Task: estimate the r2SCAN+D3(BJ) result for a sheet of WMoS2Se2 in #6 (1-layer).
Answer: heat of formation -0.77 eV atom⁻¹

Q: What does DFT-PBE give for ZrPbH3 in Cmcm?
A: The heat of formation is -0.10 eV atom⁻¹.

Task: estimate the SevenNet-0+D3(BJ) (machine-learned potential) result for YSc3In4Al4N12 in #156.
Answer: heat of formation -0.98 eV atom⁻¹

Task: estimate the SevenNet-l3i5+D3(BJ) (machine-learned potential) result for a sheet of WMo2S3Se3 in Cm (1 layer).
Answer: heat of formation -0.72 eV atom⁻¹

Q: What does DFT-PBEsol give for AuAg3 in #59?
A: The heat of formation is -0.04 eV atom⁻¹.

Task: estimate the DFT-PBE result for ScNbO4 in #7.
Answer: heat of formation -2.99 eV atom⁻¹

Q: What does DFT-r2SCAN give for Pb4HfZrTi2O12 in Imm2 (remark: doubtful: it includes the strain energy of another functional's geometry)?
A: The heat of formation is -2.70 eV atom⁻¹.

Q: What does WC give for rock-salt SrTe in #225?
A: The heat of formation is -1.85 eV atom⁻¹.

Task: estimate the SevenNet-0 (machine-learned potential) result for NbMoCN in #156.
Answer: heat of formation -0.39 eV atom⁻¹

Q: What does PW91 give for Hf2ZrTi2N5 in #139 (remark: doubtful: it includes the strain energy of another functional's geometry)?
A: The heat of formation is -1.95 eV atom⁻¹.

Task: estimate the DFT-PBEsol result for VWSi4 in #65.
Answer: heat of formation -0.50 eV atom⁻¹

Q: What does DFT-PBEsol give for spinel Y2CdSe4?
A: The heat of formation is -1.51 eV atom⁻¹.

Q: What does DFT-PBEsol give for Cs4Hg2TeS3 in Pm?
A: The heat of formation is -0.86 eV atom⁻¹.

Task: estimate the rSCAN result for SnPbSi2Ge4 in #82 (remark: doubtful: it includes the strain energy of another functional's geometry).
Answer: heat of formation 0.10 eV atom⁻¹

Q: What does PBE+D3(BJ) give for Si5C3Ge2 in I-4m2?
A: The heat of formation is 0.23 eV atom⁻¹.

Q: What does optB88-vdW give for a sheet of In2GaSe4 in #156 (1-layer)?
A: The heat of formation is -0.48 eV atom⁻¹.

Q: What does PET-OMat-S (machine-learned potential) give for W2Co3Ir in #166?
A: The heat of formation is 0.02 eV atom⁻¹.

Task: estimate the PET-OMAD-S (machine-learned potential) result for AlB5N6 in #8 (remark: doubtful: it includes the strain energy of another functional's geometry).
Answer: heat of formation -1.14 eV atom⁻¹

Task: estimate the revPBE result for AlGa2B3N3P3 in #157.
Answer: heat of formation -0.42 eV atom⁻¹

Task: estimate the DFT-PBEsol result for HfCoNiSi2 in #119.
Answer: heat of formation -0.81 eV atom⁻¹

Task: estimate the WC result for InGaAlP3 in #8 (remark: doubtful: it includes the strain energy of another functional's geometry).
Answer: heat of formation -0.39 eV atom⁻¹

Task: estimate the DFT-PBE result for GaAlPSb in #160.
Answer: heat of formation -0.23 eV atom⁻¹

Task: estimate the DFT-PBEsol result for AlGa3N2P2 in #6.
Answer: heat of formation -0.45 eV atom⁻¹

Task: estimate the DFT-PBEsol result for YScSiO5 in C2.
Answer: heat of formation -3.40 eV atom⁻¹